Calculated properties

| crystal | symmetry | system | theory | remark | result |
|---|---|---|---|---|---|
| Y,Ti-codoped polar orthorhombic (Pca2_1) HfO2 with Y on 12.5% and Ti on 6.25% of the cation sites and compensating vacancies on 3.12% of the O sites | - | stress-free, one quasi-random Hf26Y4Ti2O62 cell | r2SCAN+rVV10 | the polar phase is strongly distorted | density 9.430 g/cm³; effective polar phonon frequency 290 cm-1 |
| gas-phase dissociation Mg(tBu)Cl⁻ → MgCl⁻ + tBu | - | - | ωB97M-V//ωB97X-D3(BJ) | not checked against measurements | dissociation energy at 0 K 1.08 eV |
| clean bixbyite In2O3(111) surface | - | surface O atom (bonded to In, and to Mo of the adsorbate; 1.1 Å above the adsorbate-free surface's top heavy atom) beside the adsorbed product of the step MoO2Cl2 → MoO2Cl* + Cl*, coverage 0.56 per nm² | r2SCAN on r2SCAN+rVV10 geometries | the product may have lower forms | Bader charge of O (ground state) -0.96 e; Bader charge of O (with the core hole, counting its charge) -0.63 e |
| COOH on the Sc/Si-terminated ScSi(010) surface (c < a < b setting) | - | - | RPBE//rev-vdW-DF2 | the same calculation in rev-vdW-DF2 missed its lab check; the program warned about an electronic state | formation energy (against H2O(g), CH4(g) and H2(g)) 1.24 eV |
| Ti(C2H4)Br3* → TiBr3* + C2H4* on Al-terminated γ-TiAl(110) | - | - | harmonic transition-state theory on rev-vdW-DF2 | this method missed its lab check on barriers | log10 of the forward rate constant in s⁻¹ (200 °C) 7.5; log10 of the forward rate constant in s⁻¹ (300 °C) 8.5; log10 of the forward rate constant in s⁻¹ (400 °C) 9.2; log10 of the backward rate constant in s⁻¹ (300 °C, per site at unit coverages) 11.8 |
| SiH2Br(a) → SiHBr(a) + H(a) on the Si-terminated (10-12) face of NbSi2 | - | - | rev-vdW-DF2 | this method missed its lab check; further bonds break past the saddle | activation barrier from the adsorbed reactant 0.04 eV |
| diamond-cubic Ge | Fd-3m | interstitial Ni, neutral | PBEsol (partly with r2SCAN force constants) + T-matrix | not checked against measurements; the host's gap nearly or wholly closes in this functional; rough, as an atom is too loosely held to be harmonic; sensitive to a small gap between the defect's levels | resonant phonon-scattering frequency 1.1 THz |
| TiN(111) slab capped by a complete O plane in place of the next N plane, with one O–H bond per three capping O atoms | - | surface Ti atom (bonded to 3 O, and to 3 O of the adsorbate; 0.9 Å above the adsorbate-free surface's top heavy atom) beside intact adsorbed O3, coverage 1.08 per nm² | r2SCAN on r2SCAN+rVV10 geometries | an idealized termination; at best metastable, as a reacted form is lower; a bond of the surface opens | Bader charge of Ti (ground state) 2.20 e; Bader charge of Ti (with the core hole, counting its charge) 1.85 e |
| the reaction AlH2(Me-amd)* → AlH2* + Me-amd* on Al/Co-terminated CoAl(110) | - | Me-amd: N,N'-dimethylacetamidinate | harmonic transition-state theory on optB88-vdW//rev-vdW-DF2 | the same calculation in rev-vdW-DF2 missed its lab check on barriers; the path may rise further; a much lower path may exist; only an estimate, as no saddle converged | log10 of the forward rate constant in s⁻¹ (200 °C) -3.5; log10 of the forward rate constant in s⁻¹ (300 °C) -1.3; log10 of the forward rate constant in s⁻¹ (400 °C) 0.3; log10 of the backward rate constant in s⁻¹ (300 °C, per site at unit coverages) 7.6; log10 of the reaction probability per collision from the gas (300 °C) 0.0 |
| zinc blende GaN with Sc on 4.17% of the cation sites | - | stress-free, one quasi-random Ga46Sc2N48 cell | LDA | the same calculation in HSE06 missed its lab check | computed band gap (counting any defect levels) 2.08 eV |
| breaking of the Ge-Si bond in a cluster model of SiGe, GeH2(SiH3)-SiH3, on reaction with NH2O⁻ in the aqueous phase | - | 3 further explicit waters, etchant at 1 mol/L, direct path with no adduct | ωB97M-V/SMD//B3LYP-D4 | this method missed its lab check; no saddle was found, so a constrained structure stands in for it | electronic energy of the first transition state relative to the separated reactants (Ge-O forms and Ge-Si breaks) 57.5 kJ/mol |
| amorphous InGaZnO4 quenched at 3 K/ps | - | In atom (with a share of the trapped electrons; neighbours O at 2.14, 2.22 and 2.39 Å; nearest metal Ga at 3.22 Å; 4.11 Å from the defect) at interstitial H (charge -1; as a hydroxyl; nearest metals Ga at 2.3 Å, Ga at 2.5 Å, In at 2.7 Å, In at 2.9 Å and Ga at 2.9 Å) | HSE06 on r2SCAN geometries | such values missed their lab check, which had only other elements; a learned potential made the glass; it may ionize in a larger cell; metals trap two of the electrons, and in HSE06 such forms are almost never as stable as charge +1; includes a lasting rearrangement of the glass; the sign means little, as η is near 1 | quadrupole coupling C_Q of ¹¹⁵In 263 MHz; field-gradient asymmetry η 0.96 |